Computed values

| Formula | Space group | Method | Plasma frequency [eV] | Rms Fermi velocity [×10⁵ m/s] | Resistivity times mean free path [×10⁻¹⁶ Ω m²] | Lowest plasma frequency [eV] | Highest plasma frequency [eV] | Resistivity times mean free path along best axis [×10⁻¹⁶ Ω m²] |
|---|---|---|---|---|---|---|---|---|
| Au$_{6}$ZnSb | C2/m, No. 12 | r2SCAN | 6.10 | 9.70 | 13.2 | 5.68 | 6.38 | 12.3 |
| Ti$_{3}$Co$_{2}$Zn | P4/mmm, No. 123 | r2SCAN | 2.34 | 2.58 | 25.2 | 0.85 | 2.81 | 17.7 |